DFT results

## ordered K2Na0.5Li0.5BP2 (space group Cm), 2 GPa
LDA results
electron band mass: 0.85 m₀

## K3MgO12P3Zn2 (space group C2)
HSE06 results
calculated minimum direct energy gap: 6.190 eV